Computed values

Calculations on the (001) surface of TbPd2Si2 in I4/mmm (ending in half a plane of Si over 2 Pd) with DFT (r2SCAN) yield a work function of 4.75 eV.
Calculations on titanium(III) oxide(101) surface in Immm (Ti-terminated, with O beneath, from the bulk band edges) with r²SCAN+U yield an electron affinity of 2.03 eV.
With r²SCAN+rVV10 with HSE06 band edges, we obtain for interstitial H (H_i) in BaAg2SnSeS3 in P1 a zero phonon line (hole capture at charge 0) of 0.62 eV and a relaxation energy (hole capture at charge 0) of 1.17 eV.
With DFT (r2SCAN), we obtain for Mg4IrPdSi2(0001) surface in P-6m2 (Mg-terminated, with IrSi beneath) a work function of 2.41 eV.